Calculated properties

Task: estimate the DFT (PBEsol) result for the (100) surface of Rh5Pt2 (space group I4/mmm) (4.0 Å film).
Answer: work function 4.80 eV

Q: What does HISS give for the (100) surface of SrRhGe3 (space group I4mm) (4.4 Å film) (remark: doubtful: it includes the strain energy of another functional's geometry)?
A: The surface energy is 0.97 J/m².

Q: What does r2SCAN meta-GGA give for the (110) face of tetragonal CoIrTi₄ (space group P4/mmm, no. 123) (8.5 Å film)?
A: The net magnetic moment is 0.23 μB per atom.

Q: What does r2SCAN+D3(BJ) give for a nanosheet of rhombohedral TeSe₂ (space group R3̄m, no. 166) (3 layers)?
A: The ionization potential is 5.64 eV.

Q: What does r2SCAN+SOC give for the (110) face of tetragonal HfScP₂ (space group I4₁/amd, no. 141) (7.4 Å film)?
A: The calculated band gap is 0.00 eV.

Task: estimate the r2SCAN+rVV10 result for substitutional strontium on the lanthanum site (Sr_La) (3-fold site) in orthorhombic SnPt₂La₅ (space group Fmmm, no. 69) (1 in 20).
Answer: density of states within about 0.4 eV of the Fermi level 0.911 states/eV per atom

Q: What does HISS give for the (10-11) surface of Y4Pd2Ag (space group R-3m) (12.6 Å film)?
A: The density of states within about 0.2 eV of the Fermi level is 0.594 states/eV per atom.

Q: What does PET-OMAD-S (machine-learned potential) give for tetragonal W₈Ti (space group I4/mmm, no. 139)?
A: The elastic constant C44 is 111.4 GPa, the Poisson's ratio (Hill average) is 0.323, the longitudinal speed of sound in a polycrystal is 4.789 km/s, the transverse speed of sound in a polycrystal is 2.449 km/s and the elastic Debye temperature is 326.4 K.